Calculated properties

r²SCAN+D4 predicts that a neutral Al vacancy (site 3 of 4) in Al4GaIn3N8 [Cm] (32 atoms per supercell) has a net spin magnetic moment per cell of 2.997 μB and a maximum spin magnetic moment on a single atom of 0.587 μB.

AM05 gives a neutral In vacancy (site 3 of 3) in In5KS8 [C2/m] (28 atoms per supercell) a net spin magnetic moment per cell of 0.999 μB.

PBEsol gives a F dopant on an O site in IrK4O4 [C2/m] (1/16 substitution) (remark: doubtful: the cell isn't fully relaxed) a net spin magnetic moment per cell of 11 μB and a maximum spin magnetic moment on a single atom of 1.277 μB.

WC predicts that a Lu dopant on an Ag site in chalcopyrite AgInS2 (doped with 25% lutetium) (remark: doubtful) has a net spin magnetic moment per cell of 0.005 μB.

r2SCAN gives Co substituting for Sn in chalcopyrite ZnSnAs2 [I-42d] (1 in 10) a net spin magnetic moment per cell of 1.046 μB and a maximum spin magnetic moment on a single atom of 1.321 μB.

PBEsol gives a neutral Ge vacancy in GeO8Ti3 [P-4m2] (48 atoms per supercell) a net spin magnetic moment per cell of 4 μB and a maximum spin magnetic moment on a single atom of 0.617 μB.

PBEsol gives a neutral C vacancy in a sheet of C4CuN4Ni (20 atoms per supercell) a net spin magnetic moment per cell of 2 μB and a maximum spin magnetic moment on a single atom of 0.617 μB.

optPBE-vdW gives a Si dopant on a Bi site in a sheet of BiFSe2Sr (1/4 substitution) (remark: doubtful: the moment doesn't fit the electron count, so bands are partly filled on this k-mesh) a net spin magnetic moment per cell of 0.869 μB and a maximum spin magnetic moment on a single atom of 0.189 μB.

r2SCAN predicts that a P dopant on a S site (site 2 of 2) in S4SeSr5 [C2/m] (1/12 substitution) has a net spin magnetic moment per cell of 1 μB.

r²SCAN+D4 gives a neutral Al-on-P antisite (next to 4 In) in In6AlP2As5 [Cm] (42-atom cell) (remark: doubtful: the moment doesn't fit the electron count, so bands are partly filled on this k-mesh) a net spin magnetic moment per cell of 1 μB and a maximum spin magnetic moment on a single atom of 0.154 μB.

PBEsol predicts that a neutral Cr vacancy in Cr2O4Ti [Fddd] (28 atoms per supercell) (remark: doubtful: the moment doesn't fit the electron count, so bands are partly filled on this k-mesh) has a net spin magnetic moment per cell of 3.02 μB and a maximum spin magnetic moment on a single atom of 2.767 μB.

r²SCAN+D3(BJ)-ATM predicts that P substituting for O (next to 1 Hf, 2 La and 1 Sr) in SrLa2HfO6 [R3] (1 in 18) has a net spin magnetic moment per cell of 1 μB and a maximum spin magnetic moment on a single atom of 0.583 μB.

Hartree-Fock gives a neutral Cs vacancy (next to 4 Cs, 3 Cu, 4 Rb and 3 Sb) in Cs3CuRb2Sb2 [R-3m] (32 atoms per supercell) a net spin magnetic moment per cell of 1 μB and a maximum spin magnetic moment on a single atom of 0.254 μB.

DD-r²SCANH predicts that a Hg dopant on a Ga site (site 2 of 4) in Al4Ga4Se7Te [P3m1] (1/16 substitution) (remark: doubtful) has a net spin magnetic moment per cell of 0.500 μB and a maximum spin magnetic moment on a single atom of 0.081 μB.

r²SCAN+D4 predicts that the neutral Cs self-interstitial in CsF3Sr [P4/mbm] (30 atoms per supercell) (remark: doubtful: the moment doesn't fit the electron count, so bands are partly filled on this k-mesh) has a net spin magnetic moment per cell of 0.889 μB and a maximum spin magnetic moment on a single atom of 0.114 μB.

r2SCAN predicts that an Y dopant on a Hf site in HfO2 [Pca21] (doped with 12.5% yttrium) has a net spin magnetic moment per cell of 1 μB and a maximum spin magnetic moment on a single atom of 0.209 μB.

TASK gives an Ir dopant on a Si site in β-O4SiSr2 [P21/c] (1/4 substitution) a net spin magnetic moment per cell of 2.997 μB and a maximum spin magnetic moment on a single atom of 1.779 μB.

r2SCAN predicts that a La dopant on a Ba site (14-fold site) in Au2Ba5Bi [Fmmm] (1/20 substitution) (remark: doubtful: the moment doesn't fit the electron count, so bands are partly filled on this k-mesh) has a net spin magnetic moment per cell of 0.544 μB and a maximum spin magnetic moment on a single atom of 0.083 μB.

LAK gives a Ru dopant on a Si site in N2Si [Pa-3] (doped with 25% ruthenium) (remark: doubtful: the moment doesn't fit the electron count, so bands are partly filled on this k-mesh) a net spin magnetic moment per cell of 1.888 μB and a maximum spin magnetic moment on a single atom of 1.426 μB.

r²SCAN+D3(BJ) predicts that the neutral N self-interstitial in N2ScY [R3m] (48 atoms per supercell) has a net spin magnetic moment per cell of 1 μB.

HLE17 gives Ni substituting for Zn (site 1 of 3) in Mg3CdZn4O8 [C2] (1 in 8) a net spin magnetic moment per cell of 2 μB and a maximum spin magnetic moment on a single atom of 1.601 μB.

PBEsol+SOC gives an I dopant on a S site in 2H beta-CCuNS (1/8 substitution) a net spin magnetic moment per cell of 0.972 μB, a maximum spin magnetic moment on a single atom of 0.346 μB and a maximum absolute m_orb over all atomic sites of 0.007 μB.

r²SCAN+D3(BJ)-ATM gives neutral S on the Cu site in Cu3FrS2 [P-3m1] (36 atoms per supercell) (remark: doubtful) a net spin magnetic moment per cell of 0.484 μB and a maximum spin magnetic moment on a single atom of 0.073 μB.

PBEsol+SOC predicts that a neutral Br-on-Sn antisite in Na2MnSnBr6 [R3] (40-atom cell) has a net spin magnetic moment per cell of 17.02 μB, a maximum spin magnetic moment on a single atom of 4.308 μB and a maximum absolute m_orb over all atomic sites of 0.109 μB.